Task: estimate the DFT-r2SCAN result for a neutral Au vacancy defect (VAu) in AuBaSb in P63/mmc, No. 194 (Au-rich).
Answer: ΔE_f 0.9 eV